[HSE] amorphous Ge15S85 (remark: a learned potential made the glass): calculated gap without tail states = 3.26 eV
[r²SCAN] SnAlGeOx glass (Sn:Al:Ge = 79:13:8) (remark: a learned potential made the glass): static dielectric constant = 13.4
[r2SCAN+rVV10] amorphous Hf33La26Al24Y17 oxide (remark: a learned potential made the glass): density = 6.582 g/cm³, Young's modulus = 118 GPa, mean coordination of the cations = 6.06, mean bond length = 2.213 Å, formation energy = -3.66 eV/atom
[r²SCAN] InSiOx glass (In:Si = 85:15) (remark: a learned potential made the glass): static dielectric constant = 13.7
[r²SCAN] SiNH glass (atomic ratio Si:N:H = 55:8:37, 1.890 g/cm3) (remark: a learned potential made the glass): static dielectric constant = 9.87
[r²SCAN] In–Ge–Se glass (16 at.% In, 20 at.% Ge and 64 at.% Se) (remark: a learned potential made the glass): static dielectric constant = 14.4
[HSE] amorphous Ge33.5S66.5 (remark: a learned potential made the glass): calculated gap without tail states = 3.01 eV
[r2SCAN with HSE06's shift] zirconium lanthanum oxynitride glass (Zr0.9La0.1O0.995N0.636) (remark: a learned potential made the glass): calculated Tauc gap = 3.09 eV, refractive index at 633 nm = 2.490
[r2SCAN+rVV10] Al0.52Si0.27Nb0.13Ta0.08Ox glass (remark: a learned potential made the glass): density = 3.572 g/cm³, Young's modulus = 100 GPa, mean coordination of the cations = 4.52, mean bond length = 1.789 Å, formation energy = -3.04 eV/atom
[r2SCAN+rVV10] zinc indium gallium oxide glass (Zn0.5In0.29Ga0.21O1.25) (remark: a learned potential made the glass): density = 5.897 g/cm³, Young's modulus = 98.0 GPa, mean coordination of the cations = 4.61, mean bond length = 2.023 Å, formation energy = -1.72 eV/atom
[r²SCAN] Si0.54B0.36Zn0.1Ox glass (remark: a learned potential made the glass): static dielectric constant = 4.43
[r2SCAN with HSE06's shift] amorphous La55Al17Ta17Ti11 oxide (remark: a learned potential made the glass): calculated Tauc gap = 4.91 eV, refractive index at 633 nm = 2.041